Computed values

Calculations on atomic H adsorbed on Si-terminated CoSi2(111) precovered with 2.7 Me-amd per nm² (1.49 nm² cell, Me-amd: N,N'-dimethylacetamidinate) with rev-vdW-DF2 (remark: the layer rearranges into a lower form than its reference) yield a shortest H-Co distance (adsorbate H, surface Co) of 1.58 Å and a shortest H-Si distance (adsorbate H, surface Si) of 1.77 Å.